Simulation summary

| Compound | Symmetry | System | Functional | Remark | Result |
|---|---|---|---|---|---|
| InAsSe3 | Cmc21, orthorhombic | O at an interstitial site (O_i) | r2SCAN+rVV10, against HSE06's band edges | - | defect donor level below the conduction band edge 1.10 eV; E_A − E_V 1.05 eV; deepest defect level measured from the nearest band edge 0.17 eV |
| Zr4O | R-3, rhombohedral | - | r2SCAN | - | specific surface energy of the easiest face in its most favourable termination 1.64 J m⁻²; work function ϕ of the energetically favoured termination of the easiest-to-form crystal face 3.77 eV |
| RbAlO2 | Pbca, orthorhombic | - | r2SCAN | - | net magnetic moment μ 0.00 μ_B/atom |
| Hf3SnO8 | P2, monoclinic | - | HSEsol | - | ΔH_f -3.21 eV/atom |
| Sc7In8RuF48 | R-3 | - | r2SCAN | the magnetic order is undecided | maximum atomic magnetic moment μ_max 0.66 μB; magnetisation μ_0M 0.01 T; magnetic energy difference ΔE = E_other − E_FM (lowest-energy other order) 0.0 meV per magnetic atom |
| Pb2ZnO5 | Cmcm, orthorhombic | - | QSGW with the vertex | - | fundamental gap from vertex-corrected quasiparticle self-consistent GW 1.94 eV; smallest direct gap in vertex-corrected quasiparticle self-consistent GW 2.16 eV |
| LaAg2Bi2 | Cmcm, orthorhombic | (151) facet | the study of adsorption in HSE06+D4 (starting from r2SCAN's structures) | - | ΔE_H* (HSE06+D4) -0.23 eV; ΔE_S* (HSE06+D4) -1.27 eV; difference in adsorption energies ΔE_ads(H) − ΔE_ads(S) from D4-corrected HSE06 1.04 eV |
| SrPdCd4 | Cmcm, orthorhombic | - | r2SCAN | - | compression modulus 50 GPa |
| ZrPd2P2 | P-3m1, trigonal | (10-11) facet | r2SCAN | - | surface formation energy 0.80 J m⁻² |
| Zr2TaB6 | P6/mmm | - | r2SCAN | - | shear modulus 225 GPa; modulus of elasticity in tension 527 GPa |
| Y7CuIn8Te16 | R-3m | element: Cu | a learned potential, harmonic, on a structure that the potential relaxed and DFT didn't | - | lowest Γ-point optical phonon frequency from a machine-learned potential (negative if imaginary) -36 cm⁻¹; ML-potential frequency of the top Gamma-point phonon excluding the LO shift 187 cm⁻¹; lowest phonon frequency at cell-doubling wavevectors from a machine-learning potential (negative if imaginary) -36 cm⁻¹; imaginary soft-mode frequency from an ML potential (most negative value, 0 if none) -36 cm⁻¹; highest phonon wavenumber calculated with a machine-learning force field 190 cm⁻¹ |
| NaTlBaO3 | C2/c, monoclinic | - | r2SCAN | - | compression modulus 76 GPa |
| AgPTe | Pnma, orthorhombic | - | r2SCAN | - | net magnetic moment μ 0.00 μ_B/atom |
| calcite-type FeBO3 | - | ion: O, by: vacancy, directions: 1 | a search for hops corrected in HSE06 (with a learned potential, which alone relaxed some or all structures) | - | activation energy for oxygen migration by the vacancy mechanism along the most favourable path, calculated with HSE06 1.10 eV |
| NbMnCo4 | F-43m | - | r2SCAN | - | compression modulus 187 GPa |
| ZrNbC2 | R-3m, rhombohedral | - | r2SCAN+rVV10 | - | net magnetic moment μ 0.00 μ_B/atom |
| BaZn(CN2)2 | Pbca, orthorhombic | - | r2SCAN | - | compression modulus 48 GPa |
| Ba2Ni2Ga | R-3m, rhombohedral | - | r2SCAN+rVV10 | the magnetic order is undecided | net magnetic moment μ 0.19 μ_B/atom |
| Sc4S | R-3m, rhombohedral | - | r2SCAN+rVV10 | - | net magnetic moment μ 0.00 μ_B/atom |
| 4H-SiC | - | In-on-Si substitution (InSi) | the study of a defect (r2SCAN, against HSE06's band edges) | - | defect formation energy at mid-gap under the most favorable growth conditions 3.16 eV; defect formation energy at mid-gap on the lowest-energy site under the most favorable growth conditions 3.16 eV |
| marcasite FeTe2 | Pnnm, orthorhombic | Cu-on-Fe substitution (CuFe) | the study of a defect (r2SCAN, along one configuration coordinate) | - | full width at half height of the defect luminescence band at 300 K 0.12 eV |
| SmNbO4 | C2/c, monoclinic | - | r2SCAN+rVV10 | - | average volume per atom 12.8 Å³ per atom |
| Ba16TiSn7O32 | C2/m, monoclinic | - | r2SCANh | - | average volume per atom 16.2 Å³ per atom |
| Hf6ON | R-3 | - | r2SCAN+rVV10 | - | compression modulus 163 GPa |